First-principles data

- KCdClF2 in P4/mmm, no. 123: r²SCAN m_h* (ab plane) 0.86 mₑ, m_h* along c 1.7 mₑ
- PbNi3(P2O7)2 in P21/c, no. 14: r2SCAN+U stiffness matrix element C46 -3.2 GPa
- AgGa6Al in P-1: r²SCAN number of electrons in occupied 4d states per Ag atom 9.7, centre of gravity of the occupied Ag 4d states with respect to the Fermi energy -5.58 eV, number of electrons in occupied 4s states per Ga atom 1.2, centre of gravity of the occupied Ga 4s states with respect to the Fermi energy -5.86 eV, number of electrons in occupied 4p states per Ga atom 1.9, centre of gravity of the occupied Ga 4p states with respect to the Fermi energy -3.77 eV
- Cu2InSe2S in Cc, no. 9: r²SCAN (ρλ)_max (worst transport axis) 34.7 ×10⁻¹⁶ Ω m²